Calculations on ordered InAl₀.₅Ga₀.₅Se₃ (P1, triclinic) (8 GPa) with DFT-PBEsol yield a frequency of the lowest Γ-point optical mode (negative values denote imaginary frequencies) of 43.34 1/cm.

With DFT (r2SCAN), we obtain for tetragonal Cd$_{5}$S$_{2}$SeTe$_{2}$ (No. 119) a frequency of the lowest Γ-point optical mode (negative values denote imaginary frequencies) of 28.67 1/cm, a lattice thermal conductivity (κ$_{xx}$ + κ$_{yy}$ + κ$_{zz}$)/3 at room temperature of 3.932 W/m-K, a lattice contribution to the thermal conductivity normal to the c axis at room temperature of 4.497 W/m-K and an isotopically pure lattice thermal conductivity κ$_{pure}$ at room temperature, averaged over x, y and z of 3.996 W/m-K.

With DFT-PBEsol, we obtain for Au3Cu2In (P-6m2) a frequency of the lowest Γ-point optical mode (negative values denote imaginary frequencies) of 35.77 1/cm.

Calculations on BaSr3Te4 (Cmmm) with PET-MAD-S 1.6 (machine-learned potential) yield a frequency of the lowest Γ-point optical mode (negative values denote imaginary frequencies) of 44.75 1/cm.

With DFT-PBEsol, we obtain for CaIr2SiGe (I4mm) (+2% biaxial strain in the (100) plane, other dimensions held) a frequency of the lowest Γ-point optical mode (negative values denote imaginary frequencies) of 117.2 1/cm.

With DFT-PBEsol, we obtain for trigonal ordered InAs$_{0.25}$Sb$_{0.75}$ (No. 156) a frequency of the lowest Γ-point optical mode (negative values denote imaginary frequencies) of 27.10 1/cm.

With DFT (r2SCAN), we obtain for monoclinic Al$_{4}$SiGe$_{3}$P$_{4}$ (No. 8) (-2% biaxial strain in the (001) plane) a frequency of the lowest Γ-point optical mode (negative values denote imaginary frequencies) of 69.76 1/cm.

Calculations on monoclinic NaCsGe$_{2}$H$_{6}$ (No. 6) with DFT (r2SCAN) (remark: doubtful: two programs disagree under PBEsol) yield a frequency of the lowest Γ-point optical mode (negative values denote imaginary frequencies) of -72.95 1/cm.

Calculations on trigonal SnZr$_{2}$SSe$_{5}$ (No. 156) with r²SCAN+D3(BJ) yield a frequency of the lowest Γ-point optical mode (negative values denote imaginary frequencies) of 18.99 1/cm.

With DFT-PBEsol, we obtain for orthorhombic MoZrN$_{2}$ (No. 38) a frequency of the lowest Γ-point optical mode (negative values denote imaginary frequencies) of 199.6 1/cm, an EPC constant λ of 0.240 and an electron mean free path λ (300 K) of 7.610 nm.

Calculations on tetragonal CuHf$_{2}$ZrN (No. 123) with PET-OMAD-S (machine-learned potential) yield a frequency of the lowest Γ-point optical mode (negative values denote imaginary frequencies) of 99.82 1/cm.

With DFT (r2SCAN), we obtain for TiAuZnAl (Pmmm) a frequency of the lowest Γ-point optical mode (negative values denote imaginary frequencies) of 98.05 1/cm.

With MACE-MPA-0 (machine-learned potential), we obtain for rhombohedral YNaSSe (No. 160) a frequency of the lowest Γ-point optical mode (negative values denote imaginary frequencies) of 117.1 1/cm.

Calculations on Cs2LiAlCl6 (Fm-3m) (at 1.5 GPa) with DFT-PBEsol yield a frequency of the lowest Γ-point optical mode (negative values denote imaginary frequencies) of 63.80 1/cm, an average ε$_{∞}$ of 3.243, a static refractive index n(0) averaged over directions of 1.801 and a birefringence n$_{∥}$ − n$_{⊥}$ relative to the optic axis of 0.000.

With hybrid DFT (HSE06), we obtain for cubic tin(IV) oxide (No. 205) (+1% uniaxial strain along [111]) a frequency of the lowest Γ-point optical mode (negative values denote imaginary frequencies) of 114.5 1/cm.

With DFT-PBEsol, we obtain for tetragonal AgCuCa$_{10}$ (No. 139) (+1.2% biaxial strain in the (110) plane) a frequency of the lowest Γ-point optical mode (negative values denote imaginary frequencies) of 47.31 1/cm.